Calculations on PbH3Br (Cmc21, orthorhombic) (under 5 GPa pressure) with DFT-r2SCAN yield an electron band mass of 0.29 m_0.

With DFT-PBEsol, we obtain for La2RuAlO6 (R-3, rhombohedral) a ΔEf of -2.82 eV atom⁻¹.

With MACE-MPA-0 (machine-learned potential), we obtain for PdPt2NiGe2 (P3m1, trigonal) (ε_[1-100] = +3%, uniaxial) a mean atomic volume of 15.3 Å³ per atom.

With SOGGA11, we obtain for Hf6ZnBi2 (P-62m) an electronic density of states near the Fermi level (within about 0.2 eV) of 0.490 states/eV per atom.

Calculations on Hf4Pt4InGaSb2 (I-4) with DFT-r2SCAN yield a reciprocal of the direction-averaged inverse hole effective mass of 0.414 m_0 and a median ħω of optical transitions of 3.541 eV.

With DFT-r2SCAN, we obtain for InGaB2As4 (Cm) (at 10 GPa) a mean atomic volume of 17.3 Å³ per atom.

Calculations on Ni4FeGa5 (P4/mmm, tetragonal) (fixed Ru4FeGa5 cell) with PBEsol+DMFT yield a maximum PM-phase persistent d-shell moment of 0.738 μB, a largest instantaneous d-shell moment m_inst of 1.889 μB and a mass enhancement factor of 1.499.

With PBEsol+DMFT, we obtain for Sc4IrCoNi2 (R-3m) a maximum PM-phase persistent d-shell moment of 0.215 μB, a largest instantaneous d-shell moment m_inst of 1.422 μB and a mass enhancement factor of 1.217.

With DFT-HSE06, we obtain for MgLu2S3 (P-3m1, trigonal) a calculated band gap Eg of 0.00 eV.

With r²SCAN+rVV10, we obtain for Sr2NiTaO6 (Fm-3m, cubic) (ferromagnetic) (remark: doubtful: it includes the strain energy of another functional's geometry) a ΔEf of -2.84 eV atom⁻¹.

Calculations on Ni5TlP (P4/mmm) with DFT-r2SCAN yield a bulk modulus K of 183 GPa.

Calculations on Na4SnPb3Br12 (I4/m, tetragonal) with DFT-PBEsol yield a mean atomic volume of 35.7 Å³ per atom.

With DFT-PBEsol, we obtain for SrMgCoGa2 (P4/mmm, tetragonal) (spin-unpolarized) a calculated band gap Eg of 0.00 eV.

Calculations on Al4B3As7 (Imm2, orthorhombic) with PET-OMat-S (machine-learned potential) yield a Hill shear modulus of 56.58 GPa, a Young's modulus (Voigt–Reuss–Hill average) of 139.2 GPa, a Hill-averaged Poisson ratio of 0.230, an empirical Vickers hardness estimate of 8.543 GPa, a polycrystalline longitudinal sound velocity of 6.258 km s⁻¹ and a polycrystalline transverse sound velocity of 3.705 km s⁻¹.

Calculations on VZrPt2S8 (P3m1, trigonal) (under 1 GPa pressure) with r²SCAN+D3(BJ) yield a lattice parameter a of 3.522 Å, a c lattice constant of 20.98 Å, a calculated density of 5.812 g/cm³, a nearest-neighbor distance averaged over all atoms of 2.424 Å, a min. V–1NN distance of 2.408 Å and a maximum first-shell bond length around vanadium of 2.420 Å.

With EAM (force field), we obtain for Co5PdNi2 (R3m) a mean atomic volume of 11.7 Å³ per atom.